Simulation summary

Formula, Symmetry, Method, Result
AuSc₃C, "P-6, No. 174", r²SCAN, Im ε_inter at ħω = 0.5 eV 16; Im ε_inter at ħω = 0.75 eV 19; Im ε_inter at ħω = 1 eV 22; Im ε_inter at ħω = 1.25 eV 32; Im ε_inter at ħω = 1.5 eV 22; Im ε_inter at ħω = 2 eV 14
CuRh₂Mg₈, "C2/m, No. 12", r²SCAN, Im ε_inter at ħω = 0.5 eV 68; Im ε_inter at ħω = 0.75 eV 57; Im ε_inter at ħω = 1 eV 33; Im ε_inter at ħω = 1.25 eV 27; Im ε_inter at ħω = 1.5 eV 20; Im ε_inter at ħω = 2 eV 18
Re₄V₅, "I4/mmm, No. 139", r²SCAN, Im ε_inter at ħω = 0.5 eV 53; Im ε_inter at ħω = 0.75 eV 43; Im ε_inter at ħω = 1 eV 38; Im ε_inter at ħω = 1.25 eV 33; Im ε_inter at ħω = 1.5 eV 29; Im ε_inter at ħω = 2 eV 24
BiZr, "P4/nmm, No. 129", r2SCAN+rVV10, Im ε_inter at ħω = 3 eV 15; Im ε_inter at ħω = 5 eV 13
AlTaTi₂, "Cmcm, No. 63", r²SCAN, Im ε_inter at ħω = 0.5 eV 92; Im ε_inter at ħω = 0.75 eV 61; Im ε_inter at ħω = 1 eV 35; Im ε_inter at ħω = 1.25 eV 25; Im ε_inter at ħω = 1.5 eV 25; Im ε_inter at ħω = 2 eV 22
PdRh₂Mg₃, "P4/mmm, No. 123", r²SCAN, Im ε_inter at ħω = 3 eV 8.2; Im ε_inter at ħω = 5 eV 4.9
Al₄TiY, "F-43m, No. 216", r²SCAN, Im ε_inter at ħω = 3 eV 20; Im ε_inter at ħω = 5 eV 9.5
Ru₅MoZr₆, "Cmmm, No. 65", r²SCAN, Im ε_inter at ħω = 3 eV 24; Im ε_inter at ħω = 5 eV 14
Hf2IrPt5, Pbam, r²SCAN, Im ε_inter at ħω = 0.5 eV 30; Im ε_inter at ħω = 0.75 eV 19; Im ε_inter at ħω = 1 eV 18; Im ε_inter at ħω = 1.25 eV 19; Im ε_inter at ħω = 1.5 eV 24; Im ε_inter at ħω = 2 eV 24
W5Mo4Cr, P4/mmm, r²SCAN, Im ε_inter at ħω = 0.5 eV 123; Im ε_inter at ħω = 0.75 eV 71; Im ε_inter at ħω = 1 eV 41; Im ε_inter at ħω = 1.25 eV 31; Im ε_inter at ħω = 1.5 eV 27; Im ε_inter at ħω = 2 eV 23
Cu₃Sc, "Pm-3n, No. 223", r²SCAN, Im ε_inter at ħω = 0.5 eV 0.05; Im ε_inter at ħω = 0.75 eV 0.76; Im ε_inter at ħω = 1 eV 4.6; Im ε_inter at ħω = 1.25 eV 13; Im ε_inter at ħω = 1.5 eV 34; Im ε_inter at ħω = 2 eV 47
Hf8C4N, R-3m, r²SCAN, Im ε_inter at ħω = 3 eV 9.3; Im ε_inter at ħω = 5 eV 7.3
Ga₈Cu₃Pt₂, "Cmmm, No. 65", r²SCAN, Im ε_inter at ħω = 3 eV 15; Im ε_inter at ħω = 5 eV 6.1
LaNi2Al2, P4/nmm, r²SCAN, Im ε_inter at ħω = 0.5 eV 98; Im ε_inter at ħω = 0.75 eV 55; Im ε_inter at ħω = 1 eV 33; Im ε_inter at ħω = 1.25 eV 22; Im ε_inter at ħω = 1.5 eV 18; Im ε_inter at ħω = 2 eV 16
CuTi4S8, R-3m, r²SCAN, Im ε_inter at ħω = 0.5 eV 2.6; Im ε_inter at ħω = 0.75 eV 6.0; Im ε_inter at ħω = 1 eV 11; Im ε_inter at ħω = 1.25 eV 10; Im ε_inter at ħω = 1.5 eV 7.7; Im ε_inter at ħω = 2 eV 11
SiBiP, "Cc, No. 9", r2SCAN+rVV10, Im ε_inter at ħω = 3 eV 14; Im ε_inter at ħω = 5 eV 14
Sc3ZrCu8, P3m1, r²SCAN, Im ε_inter at ħω = 3 eV 11; Im ε_inter at ħω = 5 eV 6.8
Nb₂PTe₂, "R-3m, No. 166", r2SCAN+rVV10, Im ε_inter at ħω = 0.5 eV 11; Im ε_inter at ħω = 0.75 eV 6.1; Im ε_inter at ħω = 1 eV 13; Im ε_inter at ħω = 1.25 eV 22; Im ε_inter at ħω = 1.5 eV 16; Im ε_inter at ħω = 2 eV 19
alpha-manganese monoarsenide, "P6₃/mmc, No. 194", r²SCAN, Im ε_inter at ħω = 3 eV 10; Im ε_inter at ħω = 5 eV 8.5
MnMgSc₂C, "P4/mmm, No. 123", r²SCAN, Im ε_inter at ħω = 3 eV 11; Im ε_inter at ħω = 5 eV 6.2
Al₃Au₄MgCa₂, "P-4m2, No. 115", r²SCAN, Im ε_inter at ħω = 3 eV 4.0; Im ε_inter at ħω = 5 eV 5.4
Rh₅RuY₆, "Cmmm, No. 65", r²SCAN, Im ε_inter at ħω = 3 eV 8.8; Im ε_inter at ħω = 5 eV 9.5
Sc2NiPd, Fm-3m, r²SCAN, Im ε_inter at ħω = 0.5 eV 5.7; Im ε_inter at ħω = 0.75 eV 11; Im ε_inter at ħω = 1 eV 12; Im ε_inter at ħω = 1.25 eV 9.5; Im ε_inter at ħω = 1.5 eV 6.9; Im ε_inter at ħω = 2 eV 7.5
Ru₅ScY₂B₂, "P4/mbm, No. 127", r²SCAN, Im ε_inter at ħω = 3 eV 16; Im ε_inter at ħω = 5 eV 11